First-principles data

| compound | symmetry | functional | volume [Å³/atom] |
|---|---|---|---|
| anticotunnite Cs2Se | - | r2SCAN+rVV10 | 43 |
| PtSrSi | P2_13 | r2SCAN+rVV10 | 23 |
| Mg2CdZnS4 | I-42m | HSE06 hybrid DFT | 23 |
| ZnHgSe2 | P-4m2 | r2SCAN+rVV10 | 26 |
| CoRb2F4 | I4/mmm | r2SCAN meta-GGA | 17 |
| AlInN2 | P3m1 | HSE06 hybrid DFT | 13 |
| TbKO2 | R-3m | HSE06 hybrid DFT | 16 |
| GaCu2Y3 | P-3m1 | r2SCAN meta-GGA | 22 |
| chalcopyrite SnMgAs2 | - | r2SCAN meta-GGA | 28 |
| Zr5Sc2O13 | R3 | r2SCAN meta-GGA | 11 |
| Cu8Ni4Sr | I4/mmm | r2SCAN meta-GGA | 13 |
| PdSO3 | P2_1/m | r2SCAN+rVV10 | 14 |